Simulation summary

Si: silicon with 3 As added and 2 Si removed, in charge state +2, structure 24834e by PBEsol → relative energy (starting structure = 0) -0.23 eV